First-principles data

| formula | symmetry | system | method | remark | surface energy [J/m²] |
|---|---|---|---|---|---|
| LaZn3Si | I4mm, tetragonal | (100)-oriented surface, 6.2 Å film | r2SCAN+SOC | doubtful: it includes the strain energy of another functional's geometry | 1.2 |
| Pd2TeSe6 | P-31m | (0001) surface, 4.8 Å film | DFT-PBEsol | - | 0.2 |
| NbPd2 | I4/mmm, tetragonal | (100)-oriented surface, 6.7 Å film | DFT-PBEsol | - | 2.6 |
| Rb2LiCrI6 | P-3m1, trigonal | (10-10)-oriented surface, 20.5 Å film | DFT (LDA) | doubtful: it includes the strain energy of another functional's geometry | 0.1 |
| Mg2IrSi2 | P4/mbm, tetragonal | (100)-oriented surface, 6.2 Å film | hybrid DFT (HSE06) | doubtful: it includes the strain energy of another functional's geometry | 1.6 |
| ScHfTaO6 | P4_2nm, tetragonal | (100)-oriented surface, 7.2 Å film | r2SCAN+D3(BJ)-ATM | - | 1.5 |
| Mg2YAu | Cmcm | (010) surface, 15.2 Å film | BEEF-vdW | doubtful: it includes the strain energy of another functional's geometry | 1.0 |
| Pd5Cu4 | I4/mmm, tetragonal | (101)-oriented surface, 10.1 Å film | DFT-PBEsol | - | 1.9 |
| TiRu3RhAl3 | P4mm, tetragonal | (110)-oriented surface, 6.4 Å film | SevenNet-0 (machine-learned potential) | - | 2.1 |
| Ru3Pt2Ni | P3m1, trigonal | (11-20)-oriented surface, 6.8 Å film | HISS | doubtful: it includes the strain energy of another functional's geometry | 2.7 |
| Mg2PdSn2 | I41/amd | (001) surface, 4.9 Å film | DFT-PBEsol | - | 0.8 |
| MgPdF4 | Cmmm, orthorhombic | (010)-oriented surface, 6.7 Å film | DFT (r2SCAN) | - | 0.5 |